At the DFT (r2SCAN) level, Ta2NbB2 [P4/mbm] shows a zz component of the Ta electric-field-gradient tensor in its principal axis system of -2.47 ×10²¹ V/m², an EFG asymmetry (Ta) of 0.82, a Ta quadrupolar coupling magnitude of 189 MHz, a highest ν_NQR(Ta) of 37.7 MHz, a zz component of the Nb electric-field-gradient tensor in its principal axis system of 1.67 ×10²¹ V/m² and an EFG asymmetry (Nb) of 0.00.
According to DFT (r2SCAN), triclinic AcNiPuS₄ [P1̄] has a mh* at 6° from [011] of 0.57 mₑ and a mh* at 20° from [011̄] of 0.88 mₑ.
According to DFT (r2SCAN), trigonal RbTlPtF₆ [P312] has a n(Pt 5d) per atom summed over filled states of 7.4, a band center ε_5d − E_VBM of occupied Pt states of -3.43 eV, a n(F 2p) per atom summed over filled states of 5.6 and a band center ε_2p − E_VBM of occupied F states of -3.65 eV.
At the DFT (r2SCAN) level, Gd2Si2O7 [C2/m] shows a bulk modulus B0 of 141 GPa.
According to DFT (r2SCAN), monoclinic Cs₂NaCo(CN)₆ [P2₁/c] has a linear pressure coefficient of Eg of 53.7 meV/GPa, a calculated slope of Eg versus the natural logarithm of volume of -1.17 eV, a calculated direct-gap volume deformation potential aV of -1.17 eV and a bulk modulus of 21.8 GPa.
At the r²SCAN+U level, Ba2ZnFeO6 [Fm-3m] shows a site-resolved magnetic moment (Fe) of 2.72 μB and a site-resolved magnetic moment (O) of 0.16 μB.
At the DFT (r2SCAN) level, tetragonal La₅InGa₂ [I4/mcm] shows a n(La 5d) per atom summed over filled states of 2.1, a band center ε_5d − EF of occupied La states of -1.31 eV, a n(La 4f) per atom summed over filled states of 0.1, a band center ε_4f − EF of occupied La states of -0.81 eV, a n(In 5s) per atom summed over filled states of 1.2 and a band center ε_5s − EF of occupied In states of -5.28 eV.
According to r²SCAN+rVV10, rhombohedral CaHf₃TiSe₈ [R3̄m] has a magnetic moment of 0.02 μ_B/atom.
According to DFT (r2SCAN), monoclinic CoTi₄S₈ [C2/m] has a mean atoms-in-molecules (AIM) charge on Co of 0.81 e, a mean atoms-in-molecules (AIM) charge on Ti of 1.80 e and a mean atoms-in-molecules (AIM) charge on S of -1.00 e.
According to DFT (r2SCAN), MgTi2Ta [P4/mmm] has an unscreened plasma frequency of 3.04 eV, an rms electron group velocity at EF of 2.52 ×10⁵ m/s, a product of resistivity and mean free path of 14.5 ×10⁻¹⁶ Ω m², a plasma frequency along the direction where it is lowest of 2.82 eV, a maximum plasma energy ħω_p of 3.14 eV and a product of bulk resistivity and mean free path (ρ0λ) along the optimal axis of 13.8 ×10⁻¹⁶ Ω m².
At the DFT (r2SCAN) level, trigonal Sc₃Pd₂Cu [P3̄m1] shows a real part ε1 of the complex permittivity for 633 nm light of -4.9 and an imaginary part of the dielectric constant at a wavelength of 633 nm of 5.8.
According to DFT (r2SCAN), Sr2RuZnN [P4/mmm] has a zz component of the Sr electric-field-gradient tensor in its principal axis system of -10.3 ×10²¹ V/m², an EFG asymmetry (Sr) of 0.36, a Sr quadrupolar coupling magnitude of 75.9 MHz, a highest ν_NQR(Sr) of 12.5 MHz, a zz component of the Ru electric-field-gradient tensor in its principal axis system of -19.9 ×10²¹ V/m² and an EFG asymmetry (Ru) of 0.00.
According to DFT (r2SCAN), rhombohedral Sc₆NbO₁₂ [R3̄] has a ρλ along the worst axis of 68.8 ×10⁻¹⁶ Ω m² and a spin polarization of the current of -98 %.
According to r²SCAN+rVV10, monoclinic Ge₂SbSe₃ [P2₁/m] has an elastic modulus c46 of 8.6 GPa.
At the r²SCAN+U level, rhombohedral Li₄VCl₆F [R3m] shows a me* of 8.40 mₑ.
At the DFT (r2SCAN) level, hexagonal YMgGa [P6̄2m] shows a bulk modulus B0 of 64 GPa.
At the r²SCAN+rVV10 level, monoclinic Tl₂Ge₂S₅ [C2/c] shows a me* of 1.10 mₑ.
At the r²SCAN+rVV10 level, orthorhombic BaZnSiS₄ [Fdd2] shows a first-neighbor distance r(Si–S) of 2.11 Å, a first-neighbor distance r(Zn–S) of 2.28 Å and a first-neighbor distance r(Ba–S) of 3.18 Å.
At the DFT (r2SCAN) level, BaTaVO6 [P3] shows a formation energy from the elements of -3.00 eV atom⁻¹.
At the r²SCAN shifted to the HSE06 gap with spin–orbit coupling level, tetragonal CsAt₂F [P4/mmm] shows an index of refraction at 589 nm for light polarized perpendicular to the c-axis of 1.84 and a nc(589 nm) of 3.26.
At the r²SCAN+rVV10 shifted to the HSE06 gap level, monoclinic CsAgLaCl₅ [C2/c] shows a 589 nm refractive index along an indicatrix axis inclined at 35° to a of 1.71, a refractive index n for 589 nm light polarised at 52° to the c axis of 1.75 and a b-axis refractive index at 589 nm of 1.76.
According to r²SCAN+rVV10, cubic Y₂CuTe₄ [Fd3̄m] has a calculated Eg^SOC of 0.00 eV.
According to r²SCAN+rVV10, triclinic C₁₂H₄₄N₄O₁₆P₄ [P1̄] has an average volume of carbon atoms by Bader partitioning of 8.6 Å³, an average volume of hydrogen atoms by Bader partitioning of 4.7 Å³, an average volume of phosphorus atoms by Bader partitioning of 2.9 Å³, an average volume of oxygen atoms by Bader partitioning of 17.5 Å³ and an average volume of nitrogen atoms by Bader partitioning of 8.8 Å³.
According to r²SCAN+rVV10, orthorhombic PNF₂ [Cmc2₁] has a n(P 3p) per atom summed over filled states of 1.2, a band center ε_3p − E_VBM of occupied P states of -6.38 eV, a n(N 2p) per atom summed over filled states of 4.5, a band center ε_2p − E_VBM of occupied N states of -2.52 eV, a n(F 2p) per atom summed over filled states of 5.5 and a band center ε_2p − E_VBM of occupied F states of -5.25 eV.